DFT results

formula & case & theory & result \\
\hline
dication [MoO2(H2O)4]²⁺ in water & geometry: octahedral, multiplicity: 1 & B3LYP-D4/C-PCM with 12 explicit outer waters & mean bond length from Mo to oxo 1.696 Å; mean bond length from Mo to water 2.127 Å; mean number of hydrogen bonds donated to the outer waters 8; mean number of hydrogen bonds accepted from the outer waters 2.5 \\
dication [MoO(OH)(H2O)4]²⁺ in water & doublet state, octahedral geometry & B3LYP-D4/C-PCM with 12 explicit outer waters & mean bond length from Mo to oxo 1.673 Å; mean bond length from Mo to hydroxide 1.918 Å; mean bond length from Mo to water 2.142 Å; mean number of hydrogen bonds donated to the outer waters 8.7; mean number of hydrogen bonds accepted from the outer waters 1.3 \\